Calculated properties

We ran HSE06 hybrid DFT on SrGeTe<sub>2</sub> (R-3m) (fixed CaGeTe<sub>2</sub> cell) and found that its calculated minimum direct band gap is 2.151 eV.

When CdHgZn<sub>3</sub>Se<sub>5</sub> (Imm2) is calculated with DFT (PBEsol), the bulk modulus is 59 GPa.

We ran HSE06 hybrid DFT on LiRuF<sub>6</sub> (P312) (+2.4% biaxial strain parallel to (0001), zero out-of-plane strain) and found that its lowest ω<sub>opt</sub>(Γ) (< 0 if imaginary) is 99.40 1/cm.

We ran r2SCAN+rVV10 on PdNi<sub>2</sub>InSb (P3m1) (at a pressure of 7.5 GPa) and found that its DOS near E<sub>F</sub> (about ±0.2 eV) is 0.473 states/eV per atom.